Computed values

With DFT (r2SCAN), we obtain for CuPt-ordered Ga0.5Al0.5As (at a pressure of 1 GPa) an average volume per atom of 22.5 A^3/atom.
With DFT-PBE, we obtain for NbTaK6Se16 (#5) (under biaxial strain of +1% in the (001) plane) a maximum distance from Nb to its first-shell neighbors of 2.682 angstrom and a strain component in the direction normal to (001) of -1.092 %.
Calculations on Fe2MnB2O6 (#58) with PBE+U yield a heat of formation of -2.24 eV atom⁻¹.
With hybrid DFT (HSE06), we obtain for HfSiC2 (#156) a computed E_gap of 1.93 eV.
Calculations on V2Mo2S7Se (#156) with PBE+D3(BJ) yield a cell length a of 3.162 angstrom, a length of lattice vector c of 23.88 angstrom, a density of 4.796 g/cm³ and an average nearest-neighbor distance of 2.382 angstrom.
Calculations on TiTa2Nb2Ru5 (P4/mmm) (at 7.5 GPa) with MS2 yield an electronic density of states near the Fermi level (within about 0.2 eV) of 0.864 states/eV per atom.
Calculations on AlAgO2 (#166) with DFT-PBEsol (remark: doubtful) yield a direction-averaged hole mass mh (harmonic mean) of 1.265 m_0.
With PBE+D3(BJ), we obtain for Al3BN4 (P-43m) (remark: doubtful: it includes the strain energy of another functional's geometry) a heat of formation of -1.20 eV atom⁻¹.
Calculations on ordered Sn0.5Si0.5O2 (#7) (under biaxial strain of -2% in the (001) plane) with rigid-ion Morse (force field) (remark: doubtful: it relaxed to a cell whose proportions differ from the given one's by over 8%) yield an average volume per atom of 16.2 A^3/atom.
With DFT-PBE, we obtain for orthorhombic MgSiN2 (Pna21) a lowest zone-centre optic mode frequency (negative when imaginary) of 214.0 cm-1 and a mean electronic dielectric constant ε∞ of 4.351.
Calculations on VGaS4 (#63) (under biaxial strain of -0.8% in the (001) plane) with DFT-PBEsol yield a maximum distance from V to its first-shell neighbors of 2.213 angstrom and a strain component in the direction normal to (001) of 0.383 %.
In the lab, InGaP2 (phase not stated) shows a band gap of 1.83 eV (p-type). With HSE06@PBE, we obtain for InGaP2 (P3m1) (+3% biaxial strain in the (0001) plane) a computed E_gap of 1.01 eV.
Experiment gives unstrained GaN (wurtzite, P63mc) a band gap of 3.4 eV (at Γ). Calculations on GaN (ε_[1-100] = +1%, uniaxial) with PBE0@PBE yield a computed minimum direct band gap of 3.799 eV.
Experiment gives CuGaSe2 (I-42d) a formation enthalpy of -316.6 kJ/mol. With DFT-PBE, we obtain for CuGaSe2 (P4/mmm) a heat of formation of -0.25 eV atom⁻¹.
With DFT-PBEsol, we obtain for ferroelectric LiNbO3 (R3c) (-1.6% uniaxial strain along [0001]) a mean lateral strain ε_lat of 0.444 %.
With DFT (LDA), we obtain for Al3GaN2P2 (#6) (remark: doubtful: it includes the strain energy of another functional's geometry) a heat of formation of -0.83 eV atom⁻¹.